Task: estimate the r2SCAN result for ordered LaPtSi0.5Ge1.5 (Amm2) (under uniaxial strain of +3% in the [001] direction, other dimensions fixed).
Answer: ⟨dNN⟩ 2.705 Å, smallest first-neighbour distance of platinum 2.405 Å and maximum first-shell Pt–neighbour separation r_max 2.581 Å